Calculations on ScZr₂Ni (P4mm) with DFT (r2SCAN) yield an elastic constant (C11) of 170 GPa, an elastic constant (C12) of 51.9 GPa, an elastic constant (C13) of 74.3 GPa, an elastic constant (C33) of 87.9 GPa, an elastic constant (C44) of 49.9 GPa and an elastic constant (C66) of 28.9 GPa.

With r²SCAN+rVV10 shifted to the HSE06 gap, we obtain for Ba₃CeCrS₆ (R3̄c) a calculated onset above band gap of 0.04 eV, an onset of direct absorption at 10 per μm of 2.77 eV, a direct absorption at 589 nm of 0.00 per μm and an efficiency of an ideal solar cell 0.5 μm thick by direct absorption of 10.6 %.

Calculations on Ba₃CeV₂O₉ (C2) with r²SCAN+U yield a mean electron mass of 11.00 m_e.

Calculations on C₆H₁₄ClEuN₁₀O₇ (P1̄) with r²SCAN+rVV10 yield a hole mass (at 9° from c) of 16 m_e and a hole mass (at 6° from a) of 20 m_e.

Calculations on Zr3O2 (R-3c) with DFT (r2SCAN) yield an elastic constant (C11) of 337 GPa, an elastic constant (C12) of 92.2 GPa, an elastic constant (C13) of 140 GPa, an elastic constant (C33) of 282 GPa, an elastic constant (C44) of 121 GPa and an elastic constant (C14) of -13.1 GPa.

Calculations on Hf₂VAuN (P4/mmm) with DFT (r2SCAN) yield a states at the Fermi level per eV per atom of its element (Hf 5d) of 0.49, a states at the Fermi level per eV per atom of its element (V 3d) of 0.35, a states at the Fermi level per eV per atom of its element (Au 5d) of 0.12 and a states at the Fermi level per eV per atom of its element (N 2p) of 0.033.

Calculations on Sr2FeO3F (P4/nmm) with r²SCAN+U yield an electron mass (in the ab plane) of 17 m_e.

Calculations on Sr2Au3Al4Ge (P-4m2) with DFT (r2SCAN) yield a nearest neighbours (Au–Al) of 2.55 Å, a nearest neighbours (Al–Ge) of 2.64 Å and a nearest neighbours (Sr–Al) of 3.39 Å.

With DFT (r2SCAN), we obtain for Pd₅Pt₂Zn₄ (C2/m) a volume of 14.4 Å³/atom.

With r²SCAN+SOC, we obtain for Ba₃Ti₂S₇ (I4/mmm) a valence spin splitting of 0.00 meV, a valence spin splitting coefficient α of 0.00 eV Å, a conduction spin splitting of 0.00 meV and a conduction spin splitting coefficient α of 0.00 eV Å.

Calculations on Cu₂PuS₃ (P2₁/m) with r²SCAN+rVV10 yield a plasma frequency of 0.67 eV, a rms Fermi velocity of 1.17 ×10⁵ m/s, a resistivity times mean free path of 193 ×10⁻¹⁶ Ω m², a lowest plasma frequency of 0.32 eV, a highest plasma frequency of 0.92 eV and a resistivity times mean free path along best axis of 124 ×10⁻¹⁶ Ω m².

With DFT (r2SCAN), we obtain for TaPd2Pt (I4/mmm) an absorption of a small sphere in water (400 to 700 nm) of 5.9 μm²/μm³ and an absorption of a small sphere in water (700 to 1350 nm) of 3.7 μm²/μm³.